crystal  space group  theory  remark  volumetric mass density [g/cm3]  measured
SrAg3F6  #65  r²SCAN  elastically unstable  5.18  -
BiGaO3  #99  r²SCAN  -  8.46  -
Yb2Ni21B6  #225  r²SCAN  -  9.28  -
Ba2Pd3CuSn4  P-4m2  r²SCAN  -  7.73  -
BaSrCoO4  P21/m  r²SCAN+U  -  4.93  -
Li2RhF6  #136  r²SCAN  -  3.99  -
BiAsSe3  #11  r²SCAN+rVV10  -  6.48  -
Sc2HfZn8  #12  r²SCAN  -  7.40  -
La5Ru2Ir  #140  r²SCAN  -  8.70  -
CaTiO3  #167  r²SCAN  -  4.03  CaTiO3 (perovskite, Pnma): density = 3.98 g/cm³
Y7O6F9  #5  r²SCAN  -  5.10  -
Sr(BF4)2  P-3m1  r²SCAN+rVV10  elastically unstable  3.17  -
Ca2Ni3IrSb4  P-4m2  r²SCAN  -  7.74  -
ZrSnO4  #88  r²SCAN  elastically unstable  6.62  -
Mn2Ni2IrPtAl2  #115  r²SCAN  -  10.5  -
MnMoF6  #148  r²SCAN+U  -  3.90  -
BaBi2F11  #72  r²SCAN  -  4.88  -
Cs2NaTiF6  #12  r²SCAN+U  -  4.27  -
Y2FeNiSi4  #38  r²SCAN  -  5.12  -
SrScPO  Pmc21  r²SCAN  elastically unstable  3.14  -
MgMoF5  #15  r²SCAN+U  -  3.79  -
Mg4In4Sn5  #87  r²SCAN  elastically unstable  5.96  -
SnO  I4/m  r²SCAN+rVV10  elastically unstable  5.23  SnO (tetragonal, P4/nmm): density = 6.446 g/cm³
SrNbF6  #5  r²SCAN  -  3.58  -